Computed values

compound; space group; system; theory; remark; result
brownmillerite Sr2In2O5; -; Ti_In (6-fold site), substitution level 1/8; PBEsol; -; substitutional energy -4.3 eV
CsRb2Au3SbAs; Cm; -; AM05; -; volume 33 Å³/atom
CdNbVO6; No. 38; -; PET-OMAD-S+D3(BJ) (machine-learned potential); -; volume 18 Å³/atom
Ta2Ru3Co3; No. 99; V_Ru[0] (next to 4 Co, 4 Ru and 4 Ta), 32-atom supercell, elemental reference states; HSE06; doubtful: it includes the strain energy of another functional's geometry; E_form 2.8 eV
Ti3Ir2Zn3; No. 189; Zn_Ti[0], 24-atom supercell, elemental reference states; PBEsol; -; E_form 1.2 eV
Pt3Al2; P63/mmc; (0001) surface, 6.5 Å film; HSE06; doubtful: it includes the strain energy of another functional's geometry; surface energy per unit area 1.1 J/m^2
KHgSe; C2/m; (001) surface, 14.5 Å film; WC; -; valence band maximum below the vacuum level 3.3 eV
Ta4NiAl; No. 124; Sn_Al, substitution level 1/4; r2SCAN; -; substitutional energy 0.9 eV
Hf2Zr2VS10; C2/m; Ti substituting for Zr, 1 in 4; vdW-DF-cx; doubtful: it includes the strain energy of another functional's geometry; substitutional energy 0.5 eV
BaHBr2; Pm; -; PBEsol; doubtful; mh* (harmonic average over directions) 3.600 mₑ
TaWAs2; No. 31; -; HSE06; -; average DOS within approximately ±0.4 eV of the Fermi level 0.297 states/eV per atom
MoCo3Si2Ge2; No. 1; -; PBEsol; -; "average DOS within approximately ±0.4 eV of the Fermi level 0.805 states/eV per atom; formation energy referenced to the R3 phases of MoCo3Si4 and MoCo3Ge4 9.073 meV/atom"
AlPd11Sn4; P4/mmm; middle pair; HSE06; doubtful: it includes the strain energy of another functional's geometry; energy of the pair relative to the two isolated defects 1.195 eV
ScRhCu2; No. 123; Fe_Rh, substitution level 1/8; r²SCAN+rVV10; doubtful; substitutional energy 2.6 eV
VTaO4; No. 119; -; r²SCAN+rVV10; -; "average DOS within approximately ±0.4 eV of the Fermi level 0.283 states/eV per atom; spin polarization near the Fermi level 96.24 %; highest spin magnetic moment among all atomic sites 1.652 μB"
Sc4RuCo; No. 97; -; r²SCAN+rVV10; -; average DOS within approximately ±0.4 eV of the Fermi level 0.927 states/eV per atom